Q: What does PBEsol+DMFT give for the (001) surface of MnSe2O5 (C2/c) (5.1 Å film)?
A: The largest screened d-shell local moment in the paramagnetic phase is 4.859 μB and the instantaneous d-shell moment (maximum over sites) is 4.874 μB.

Q: What does r2SCAN+rVV10 give for the neutral point defect Bi_{i} in Bi2Sn2KRb (P3m1) (24-atom cell, chemical potentials of the pure elements)?
A: The energy of formation is 1.47 eV.

Task: estimate the r2SCAN+SOC result for the (1 1 0) face of GaCuPdIr (F-43m) (6.3 Å thick layer).
Answer: electron work function 4.98 eV

Task: estimate the DFT-HSE06 result for the point defect Te_{S} in InScS2 (P6_3/mmc) (sublattice concentration 1/16) (remark: doubtful: the cells may differ in a second way, such as a distortion that only some of them made, so their differences needn't come from the stated change).
Answer: calculated largest Eg near the Fermi energy 1.302 eV and calculated ε(lowest unoccupied) − ε(highest occupied) 1.302 eV

Task: estimate the DFT-r2SCAN result for VGaMgS3Se (Cm).
Answer: largest on-site spin moment 1.859 μB and median of the energy distribution of optical transitions 5.094 eV

Task: estimate the DFT-r2SCAN result for a neutral Ta-on-Nb antisite (site 6 of 6) in TaNb6C3N4 (Cm) (42-atom cell).
Answer: mean outward displacement of first-shell atoms from the defect site -0.013 angstrom and maximum host-atom displacement Δr_max 0.017 angstrom

Task: estimate the BEEF-vdW result for Co3Ti2Y (P4/mmm) (remark: doubtful: it includes the strain energy of another functional's geometry).
Answer: E_f -0.28 eV atom⁻¹

Task: estimate the DFT-HSE06 result for the neutral point defect N_{i} in Al3Pt2Y (P-3m1) (54-atom cell, chemical potentials of the pure elements) (remark: doubtful: it includes the strain energy of another functional's geometry).
Answer: energy of formation -1.13 eV

Task: estimate the PET-OMAD-S (machine-learned potential) result for the (1 0 0) face of ZnIr3 (I4/mmm) (5.7 Å thick layer).
Answer: surface energy σ 2.60 J m⁻²

Q: What does DFT-HSE06 give for the (10-10) face of Al3RhNb2 (P6_3/mmc) (4.5 Å thick layer)?
A: The electron work function is 3.80 eV.

Task: estimate the mBEEF result for Sr2K2Ge2O7 (P-3).
Answer: atomic volume 18.4 Å^3/atom

Q: What does rMS-RPBEl give for the (1 0 0) face of Mo8WTa2 (C2/m) (15.5 Å thick layer)?
A: The electron work function is 3.84 eV.

Task: estimate the DFT-HSE06 result for the neutral point defect Vac_{Al} in AlB4N5 (Imm2) (50-atom cell, chemical potentials of the pure elements).
Answer: energy of formation 6.14 eV

Q: What does PET-OMat-S (machine-learned potential) give for the point defect La_{Ca} in Ni3NbCa2As4 (C222) (sublattice concentration 1/6)?
A: The substitution energy is -0.82 eV.

Task: estimate the DFT (LDA) result for the neutral point defect Cu_{i} in Ge8SSe7 (Cm) (supercell of 32 atoms).
Answer: calculated largest Eg near the Fermi energy 0.490 eV and calculated ε(lowest unoccupied) − ε(highest occupied) 0.000 eV

Q: What does DFT-r2SCAN give for GaB2As3 (Cm)?
A: The atomic volume is 16.4 Å^3/atom.

Q: What does HISS give for the (0 1 0) face of WTiO5 (Cm) (3.8 Å thick layer)?
A: The conduction band minimum below the vacuum level is 3.53 eV.

Q: What does DFT-PBEsol give for the (11-20) surface of BaCuZn2 (R3m) (6.5 Å film)?
A: The electron work function is 2.33 eV.

Q: What does DFT (LDA) give for Pt2HfTiSe8 (P2/m) (remark: doubtful: it includes the strain energy of another functional's geometry)?
A: The E_f is -0.72 eV atom⁻¹.

Q: What does GFN1-xTB (tight binding) give for the point defect Al_{Sn} in SnSi7 (P2_1/m) (Al doping level: 25%)?
A: The electronic DOS in a window of about ±0.4 eV centered on the Fermi energy is 0.137 states/eV per atom.

Task: estimate the GW (G₀W₀@HSE06) result for Mo2STe3 (Pmn2_1).
Answer: calculated bandgap energy 1.00 eV

Q: What does DFT-HSE06 give for a (001) film of ZrAuAl2 (about 13 Å thick (on the ordered crystal's own axes), with In for the outermost Al)?
A: The calculated bandgap energy is 0.00 eV.

Q: What does r2SCAN+SOC give for the point defect Al_{Si} (9-fold site) in Pt2Y3Si3 (Cmcm) (sublattice concentration 1/18) (remark: doubtful: it includes the strain energy of another functional's geometry)?
A: The substitution energy is 0.93 eV.

Q: What does HISS give for Ag6Ni2RhAu3 (Cmmm)?
A: The atomic volume is 16.1 Å^3/atom.

Task: estimate the BEEF-vdW result for the (1 0 0) face of SnNi6TeSe (I4mm) (7.4 Å thick layer).
Answer: electronic DOS in a window of about ±0.2 eV centered on the Fermi energy 0.836 states/eV per atom

Q: What does DFT (LDA) give for the neutral point defect Vac_{Mg} (next to 3 S and 1 Se) in Cd2Mg2S3Se (Cm) (supercell of 32 atoms) (remark: doubtful: the moment doesn't fit the electron count, so bands are partly filled on this k-mesh)?
A: The net magnetic moment of the simulation cell (spin only) is 1.776 μB and the largest on-site spin moment is 0.408 μB.

Task: estimate the sX-LDA result for the (100) surface of Na4InBr5 (I4/m) (9.6 Å film).
Answer: calculated bandgap energy 3.25 eV

Task: estimate the rev-vdW-DF2 result for the point defect Sb_{Ge} in GeSi4 (I4_1/a) (sublattice concentration 1/8) (remark: doubtful: it includes the strain energy of another functional's geometry).
Answer: substitution energy 1.14 eV

Task: estimate the optB88-vdW result for InAlPt3Pd3 (C2/m).
Answer: atomic volume 15.9 Å^3/atom

Task: estimate the rVV10 result for a neutral Se vacancy (site 2 of 7) in TaW3SSe7 (Cm) (24-atom cell).
Answer: electronic DOS in a window of about ±0.4 eV centered on the Fermi energy 0.165 states/eV per atom

Q: What does DFT-HSE06 give for Ca5Sr3 (R-3m)?
A: The electronic DOS in a window of about ±0.4 eV centered on the Fermi energy is 0.911 states/eV per atom.

Q: What does DFT-PBEsol give for the point defect Te_{As} in SnRb2As2 (Ibam) (sublattice concentration 1/12)?
A: The substitution energy is -0.21 eV.